According to HSE06 on r2SCAN geometries, Cu on In's site at the In core of the 30° Shockley partial in InP (F-43m) (Burgers vector 1/6⟨112⟩, line along ⟨110⟩, glide plane (111), core structure: glide set, with its core atoms paired along the line, one defect per 16.7 Å of line) (remark: the same calculation in r2SCAN missed its lab check in Si) has a defect–dislocation binding energy (>0 attractive), Fermi level 65% up the band gap, core charge 0, bulk charge -2 of 1.51 eV and a segregation energy to the dislocation for charge state 0, sign chosen so that positive means attraction of 2.41 eV.
At the r2SCAN+rVV10 on rescaled rev-vdW-DF2 geometries level, atomic P on the N-terminated ε-TaN(10-11) surface (1.2 P/nm², most stable site) (remark: the same calculation in rev-vdW-DF2 missed its lab check on pure metals) shows a P adsorbate formation energy relative to PH3(g) less 3/2 H2(g) (negative means exothermic) of -2.13 eV.
According to r2SCAN molecular dynamics, a lattice Te atom given an initial recoil energy in Sb2Te3 (tetradymite structure, primary knock-on atom coordinated by 3 Sb, 140-atom simulation cell at 0 K with the r2SCAN+rVV10 lattice, Miller-Bravais recoil direction [0.09 0.91 -1 0.08], 16° from the nearest bond direction, straight-line path passing 0.8 Å from the Sb atom 2.9 Å ahead) (remark: not checked against measurements; from the kinematics of one head-on collision with a free atom) has a minimum incident Xe ion energy to transfer the threshold displacement energy (any surviving defect) of 16.4 eV and an electron beam energy threshold for any lasting displacement damage of 601 keV.
According to DFT-PBEsol, a 2-atom Sb nanocluster on a bare rutile TiO2(110) support (most favorable adsorption geometry found, cluster unreacted with the surface) (remark: the same calculation in r2SCAN+rVV10 missed its lab check; depends on the slab's thickness) has an energy released per atom when isolated adatoms aggregate into the cluster (positive if exothermic) of 0.54 eV, a detachment energy of one atom to an isolated adatom of 1.08 eV and an average binding energy per atom of the supported cluster, free-atom reference (positive = bound) of 2.15 eV.
At the binary-encounter-Bethe (BEB) theory on G0W0 levels//ωB97X-D3(BJ) level, gaseous AsCl2(OiPr) (name: dichloro(isopropoxy)arsine) (remark: not checked against measurements) shows a total electron-impact ionization cross section at 100 eV of 19.9 Å², a total electron-impact ionization cross section at 200 eV of 15.6 Å², a total electron-impact ionization cross section at 500 eV of 9.07 Å² and a total electron-impact ionization cross section at 1000 eV of 5.47 Å².
According to DFT-r2SCAN, ZrC (Fm-3m, #225) (fully relaxed (001)[110] shear deformation) has an E_strain at shear strain γ = 21% of 273.3 meV per atom, an E_strain at shear strain γ = 24.5% of 356.6 meV per atom, an E_strain at shear strain γ = 28% of 441.0 meV per atom and an E_strain at shear strain γ = 31.5% of 522.4 meV per atom.
At the PBEsol on r2SCAN geometries level, Ti_Ru substitutional defect in amorphous Ru46W28N26 (mean across local environments, one per site) (remark: not checked against measurements; a learned potential made the glass; other atoms move most in some hops; some hops don't start from their lowest state; some hops differ from the host atom's; only 2 sites gave a value; sites were chosen for an easy hop of the host's atom) shows a relative activation energy for vacancy hopping vs Ru (barrier difference less binding) of -1.09 eV.
According to DFT-r2SCAN, Fe diffusion via vacancies in OsAl (Pm-3m, #221) (occupying the Os lattice site, associated with a missing Os atom) has a Q_Bader(Fe), lowest-energy state of -0.13 e, a magnetic moment of Fe in the lowest-energy state of 2.72 μ_B, a relaxation volume in the lowest-energy state of -0.9 Å³, a shortest Fe-Al distance in the lowest-energy state of 2.61 Å and a shortest Fe-Os distance in the lowest-energy state of 2.79 Å.
According to RPBE//r2SCAN+rVV10, the etch step (*N)2(*NH)SiH + HF(g) → (*N)2SiHF···*NH2 (HF adding across the Si-N back bond (to *NH)) on β-Si3N4(0001) with 6.0 NH2 and 6.0 NH per nm² (1.50 nm² cell) (remark: not checked against measurements) has a reactant adsorption energy (negative if bound) of -0.42 eV.
According to PBEsol on HSE06 geometries, a pair made of a Zn-for-Ga substitution and a F-for-N substitution in GaN (charge 0, spin 1/2, about C1 symmetry, nucleus: F with 2 Ga at 1.98 to 1.99 Å and 1 Zn at 2.20 Å, part of the defect, 2.64 Å from the atom with the most spin) (remark: this charge is never the stable one) has a Voronoi spin population of the atom of 0.116 electrons.
At the PBEsol on HSE06 geometries level, a pair made of a N-for-O substitution and a N-for-O substitution in ordered Hf0.5Zr0.5O2 (Pc, #7) (polar orthorhombic phase, Hf and Zr in alternate (001) planes, charge +3, spin 1/2, on the O site with 2 Hf and 1 Zr at a mean 2.11 Å and the O site with 2 Hf and 2 Zr at a mean 2.19 Å, about C1 symmetry, nucleus: O with 1 Hf at 2.01 Å and 2 Zr at 2.05 to 2.13 Å, 2.89 Å from the atom with the most spin) (remark: the sign means little, as η is near 1) shows a ¹⁷O nuclear quadrupole coupling e²Qq/h of 0.95 MHz.
According to r2SCAN on HSE06 geometries, a pair made of an As vacancy and Ga on the As site in GaAs (charge +2, spin 1/2, about Cs symmetry, nucleus: As with 4 Ga at 2.39 to 2.47 Å, 3.98 Å from the atom with the most spin, mean of 2 alike) (remark: probably depends on the cell's size; the isotropic part lacks core polarization; in a test radical the isotropic part was over 25% off the all-electron value) has a ⁷⁵As isotropic hyperfine coupling constant a_iso of 10.0 MHz and a ⁷⁵As anisotropic HFCC (A∥ − A_iso)/2 of 5.95 MHz.
At the DFT-HSE06 level, a P-for-Zn substitution in ordered Mg0.5Zn0.5Se (P-4m2, #115) (alloy with an ordered atomic arrangement) shows a most positive stable charge state of 3 e.
According to RPBE, oxygen vacancy near the interface of silicon (001) with HfSiO4 (0.9 Å into the amorphous HfSiO4 from interface 1, the upper (001) face of Si against HfSiO4, total charge 0, reaction: Si-Si + H2 → Si-H + H-Si) (remark: one path at one site in one model; not checked against measurements) has an energy barrier from the initial state to the transition state of 1.41 eV, an activation energy for the reverse reaction, Ea,r of 1.72 eV and an EFS − EIS of -0.31 eV.
According to binary-encounter-Bethe (BEB) theory on G0W0 levels//ωB97X-D3(BJ), gaseous Ir(MeCp)(CO) (name: carbonyl(methylcyclopentadienyl)iridium) (remark: not checked against measurements; a ground state's spin is unsure) has a total electron-impact ionization cross section at 50 eV of 24.1 Å², a total electron-impact ionization cross section at 70 eV of 25.3 Å², a total electron-impact ionization cross section at 100 eV of 24.6 Å², a total electron-impact ionization cross section at 200 eV of 19.6 Å², a total electron-impact ionization cross section at 500 eV of 11.6 Å² and a total electron-impact ionization cross section at 1000 eV of 7.03 Å².
According to harmonic transition-state theory on r2SCAN+rVV10//rev-vdW-DF2, the cleavage of adsorbed CH3NC(CH3)(O)NCH3 into a surface-bound N,N'-dimethylacetamidinate ligand and one oxygen adatom on Co(0001) (Me-amd: N,N'-dimethylacetamidinate) (remark: the same calculation in rev-vdW-DF2 missed its lab check on barriers) has a log10 of the forward rate coefficient in s⁻¹ at 200 °C of 13.0, a log10 of the forward rate coefficient in s⁻¹ at 300 °C of 13.1, a log10 of the forward rate coefficient in s⁻¹ at 400 °C of 13.1 and a log₁₀(k_−1/s⁻¹), reverse step, per site with θ = 1 for each reacting adsorbate, T = 300 °C of -0.8.
According to DFT-r2SCAN, a Ga atom (bonded to 4 O at 1.83 to 1.88 Å) in amorphous indium gallium oxide with an atomic In:Ga ratio of 1:2 (melt-quench model no. 7, without defects) (remark: such values missed their lab check; a learned potential made the glass) has a ⁷¹Ga QCC (C_Q) of 23.2 MHz and an electric field gradient asymmetry parameter of 0.61.
At the DFT-HSE06 level, Os on Hf's site in monoclinic HfO2 (P21/c) (charge +3, spin 1/2, about C1 symmetry, nucleus: O with 1 Os at 1.96 Å and 2 Hf at 2.14 to 2.16 Å, 1.96 Å from the atom with the most spin) shows an oxygen-17 hyperfine interaction tensor eigenvalue closest to zero of 2.23 MHz, a ¹⁷O A-tensor eigenvalue of intermediate magnitude of 7.23 MHz, a principal component of A(¹⁷O) with the largest absolute value of -13.8 MHz and a core-polarisation term of the isotropic ¹⁷O HFCC of 1.99 MHz.
According to DFT-r2SCAN, tantalum replacing silicon at the Shockley partial of 90° character in Si (Fd-3m, #227) (Burgers vector 1/6⟨112⟩, line along ⟨110⟩, glide plane (111), core structure: glide set, with the double-period reconstruction, one defect per 15.4 Å of line) (remark: this method missed its lab check) has a binding energy to the dislocation (positive = attractive) at a Fermi level 0.07 eV above the VBM of 1.33 eV and a binding energy to the dislocation (positive = attractive) at a Fermi level 0.59 eV above the VBM of 1.36 eV.
At the harmonic transition-state theory on RPBE//rev-vdW-DF2 level, I transfer from adsorbed SiHI3 to the Si/Ti-terminated C54-TiSi2(131) surface (unit cell with a < b < c) to give SiHI2* and I* (remark: it probably has a faster way to split; further bonds break past the saddle) shows a log10 of the forward rate coefficient in s⁻¹ at 200 °C of 12.0, a log10 of the forward rate coefficient in s⁻¹ at 300 °C of 12.1, a log10 of the forward rate coefficient in s⁻¹ at 400 °C of 12.2, a log₁₀(k_−1/s⁻¹), reverse step, per site with θ = 1 for each reacting adsorbate, T = 300 °C of 1.6 and a log₁₀ of the surface reaction probability per collision from the gas phase at 300 °C of 0.0.
At the DFT-r2SCAN level, substitutional N on an O site with added H near the amorphous SiO2/amorphous InGaZnO4 interface (a-InGaZnO4 side of interface 1, d = 3.0 Å) (remark: one site in one model; one charge is only metastable; the glass itself may hold the carrier; the passivant doesn't stay bonded at the defect; includes a wider rearrangement of the stack; an unsure charge correction; the same calculation in HSE06 missed its lab check) shows a trap energy ET − EV for the +6/+5 transition, with respect to the a-InGaZnO4 valence band of 1.70 eV.
At the DFT-r2SCAN level, a Zn atom (bonded to 4 O; 3.68 Å from the defect) at an O vacancy (charge +2; the missing O was bonded to 2 Ga and 2 Zn; nearest metals Ga at 2.1 Å, Zn at 2.2 Å, Zn at 2.4 Å, Ga at 2.4 Å and Zn at 3.2 Å) in a-In–Ga–Zn–O with cation ratio In:Ga:Zn = 2:1:3 (remark: not checked against measurements; a learned potential made the glass; without the cell's charged background, about 0.2 eV higher per unit of positive charge; with the core hole its sign may differ) shows an initial-state Zn 1s core-level binding energy shift relative to the Zn average in the defect-free film of -0.07 eV and an initial-state chemical shift of the Zn 1s XPS binding energy from the same atom's defect-free value of 0.04 eV.
At the PBEsol on r2SCAN geometries level, the recoil ejection of H2O from the surface of HCl-modified (5.2 nm⁻²) reconstructed a-InGaZnO4 surface with OH (H2O kicked as a whole along the outward surface normal, no covalent bonds to the surface, O 1.08 Å below the highest atom, 1.16 nm² cell, 0 K) (remark: not checked against measurements; a learned potential made the glass) shows a frozen-geometry removal energy E_rem of neutral H2O of 1.26 eV.
At the optB86b-vdW on r2SCAN geometries level, Bi diffusion via vacancies in Ni2Si (Pnma, #62) (from Bi_Ni plus V_Ni, ground-state pair has Bi moved to the Si sublattice, lattice parameters b < a < c) (remark: not checked against measurements; an upper bound; activation energies built on it missed their lab check) shows an Em along [010] of 1.91 eV, an Em (3D), upper bound of 2.08 eV and an E_saddle,max (solute hops) − E_min (solute–vacancy pair) of 1.10 eV.